With WC, we obtain for a (110)-oriented slab of WTiO4 (thickness ≈ 7 Å, indexed as {100} in the underlying tetragonal cell, Se substituted for the outermost O) an ionization potential of 5.3 eV.

Calculations on a MgCd2Hg2Se5(100) slab (I-4m2) (film 6.5 angstroms in thickness) with WC yield an ionization potential of 5.5 eV.

Calculations on the (001) surface of Pb2SO4F2 (C2/c) (12.3 Å film) with hybrid DFT (HSE06) yield an ionization potential of 6.7 eV.

Calculations on the (100) surface of CuHg2BS4 (I-4) (5.4 Å film) with HSE12+SOC yield an ionization potential of 6.4 eV.